Computed values

Formula, Space group, System, Method, Remark, Result
PbSi4GeC4, Cm, -, PET-OMat-S (machine-learned potential), -, mean atomic volume 13.7 Å³/atom
SnSi3Ge2N8, Pm, -, LDA, -, enthalpy of formation -0.83 eV/atom
InGa4P3Sb2, R3m, "(0001) biaxial strain, ε = +3%", r²SCAN50, -, strain-induced change in total energy 22.57 meV/atom; mean in-plane stress (negative in compression) 4.761 GPa
Mn8SeTe7, P3m1, on the lattice of Zn8SeTe7, PBEsol, without LO-TO splitting, highest-frequency Γ mode without LO–TO splitting 237 cm⁻¹
Cs3RbAs4H4, P1, -, PBEsol, doubtful: it relaxed to a cell whose proportions differ from the given one's by over 8%, hole eff. mass (directional harmonic avg.) 0.460 m0; Hill-averaged shear modulus G_H 6.55 GPa; Young's modulus (Voigt–Reuss–Hill average) 16.53 GPa; ω_max(Γ) of the simulation cell 1943 cm⁻¹; CsAsH–RbAsH mixing energy (C2/m endmembers as reference) 2.724 meV/atom; isotropic Poisson ratio (VRH) 0.263
Ti2Al3, C2/m, -, r²SCAN+SOC, -, mean atomic volume 16.1 Å³/atom
TaNb4N5, Amm2, on the lattice of TaW4N5, OFR2, -, DOS within ~0.2 eV of E_F 0.080 states/eV per atom
Si5C3Ge2, I-4m2, -, GFN1-xTB (tight binding), -, elastic stiffness c33 219.4 GPa; elastic stiffness c44 87.10 GPa; isotropic Poisson ratio (VRH) 0.273; H_V (empirical estimate) 11.58 GPa; longitudinal acoustic velocity (polycrystalline average) 8.344 km s⁻¹; transverse wave speed c_T in a polycrystalline solid 4.659 km s⁻¹
VCrNi8, P4/m, "(001) biaxial strain, ε = +1.2%", PBEsol, without LO-TO splitting, highest-frequency Γ mode without LO–TO splitting 280 cm⁻¹
MgCdZnSe3, Cm, -, PBEsol, -, incompressibility 54 GPa
La3RuSb, Pm-3m, -, HSE06, -, enthalpy of formation -0.66 eV/atom
Hf2Ti2O, P4/mmm, -, HSE06, -, incompressibility 149 GPa